Calculated properties

## ordered Ga0.75Al0.25N in No. 8, electron carriers
r²SCAN+SOC results
Seebeck coefficient at 600 K (doping 1e+18 per cm³): -391 μV/K
Seebeck coefficient at 600 K (doping 1e+19 per cm³): -202 μV/K
Seebeck coefficient at 600 K (doping 1e+20 per cm³): -66 μV/K

## Sr2GeTe2S2 in No. 11
r²SCAN+rVV10 results
rms displacement along one axis at 0 K (Sr): 0.048 Å
rms displacement along one axis at 0 K (Ge): 0.042 Å
rms displacement along one axis at 0 K (Te): 0.046 Å
rms displacement along one axis at 0 K (S): 0.054 Å

## AgCuS in No. 62
r²SCAN+SOC results
remark: The undoped crystal's own electrons and holes change the coefficient by 10 μV/K or more up to 10¹⁸ per cm³ at 600 K and up to 10¹⁹ at 900 K, and the second set's often at heavier doping and lower temperature too. Those values, of which some even have their sign reversed, hang on the gap, and on giving electrons and holes the same relaxation time. r2SCAN usually makes a gap too narrow. HSE06 gives these bands a gap of 1.23 eV
undoped Seebeck coefficient (c, 300 K): 83 μV/K
undoped Seebeck coefficient (c, 600 K): 35 μV/K
undoped Seebeck coefficient (c, 900 K): 50 μV/K

## Cu2SO4 in Fddd
r²SCAN+rVV10 results
isochoric specific heat at 298 K: 0.547 J/(g K)

## ordered Hg0.5Zn0.5S in No. 122, hole-type charge carriers
HSE06+SOC results
highest power factor over relaxation time (300 K): 14 ×10¹⁰ W/(m K² s)
highest power factor over relaxation time (600 K): 40 ×10¹⁰ W/(m K² s)
highest power factor over relaxation time (900 K): 70 ×10¹⁰ W/(m K² s)

## La2W2O9 in No. 2, at 600 kelvin
DFT-r2SCAN results
lattice thermal conductivity (a): 1.3 W/(m K)
lattice thermal conductivity (b): 1.1 W/(m K)
lattice thermal conductivity (c): 1.3 W/(m K)

## Nb5Al2C3 in No. 166
DFT-r2SCAN results
root mean square Fermi speed: 0.45 ×10⁶ m/s
coupling weighted logarithmic mean phonon energy: 30 meV
coupling weighted root mean square phonon energy: 43 meV
lambda times mean square phonon energy: 650 meV²
phonon energy below which half of lambda lies: 25 meV
highest phonon energy: 82 meV

## Ag2MgGaF7 in Imma, electrons
r²SCAN+SOC results
Seebeck coefficient at 600 K (doping 1e+18 per cm³): -504 μV/K
Seebeck coefficient at 600 K (doping 1e+19 per cm³): -308 μV/K
Seebeck coefficient at 600 K (doping 1e+20 per cm³): -132 μV/K

## Ca2NI in No. 194, at 600 kelvin
DFT-r2SCAN results
lattice thermal conductivity (a): 2.3 W/(m K)
lattice thermal conductivity (b): 2.3 W/(m K)
lattice thermal conductivity (c): 1.4 W/(m K)

## monoclinic Y2MoO6, at 300 kelvin
DFT-r2SCAN results
lattice thermal conductivity within one 100 nm grain (a): 2.4 W/(m K)
lattice thermal conductivity within one 100 nm grain (b): 2.1 W/(m K)
lattice thermal conductivity within one 100 nm grain (c): 2.9 W/(m K)

## LiSiON in Pca21, at 600 K
DFT-r2SCAN results
cubic forces at classical thermal displacements percent of harmonic: 19
four phonon percent of heat carrying phonons scattering: 11
tunnelling percent of conductivity: 9

## NaTbS2 in R-3m, holes
r²SCAN+SOC results
highest power factor over relaxation time (with a coefficient of at least 100 microvolt per K, 300 K): 14 ×10¹⁰ W/(m K² s)

## CaAs2S4 in No. 1
r²SCAN and r²SCAN+rVV10 results
highest polar longitudinal frequency: 431 cm-1

## ordered Mg0.5Cd0.5Te0.5Se0.5 in No. 9
r²SCAN+rVV10 results
mean on site force constant (Mg): 89 N/m
mean on site force constant (Cd): 82 N/m
mean on site force constant (Te): 104 N/m
mean on site force constant (Se): 110 N/m

## CsHg2Br5 in No. 11
r²SCAN+rVV10 and r²SCAN results
strongest infrared line: 54 cm-1
strongest infrared line's intensity: 85.8 km/mol
total infrared intensity: 477 km/mol
highest polar longitudinal frequency: 254 cm-1

## BaY2Ge3O10 in No. 11, at 600 kelvin
DFT-r2SCAN results
median free path (heat carriers): 11 nm
median speed (heat carriers): 2.4 km/s
median lifetime (heat carriers): 4.5 ps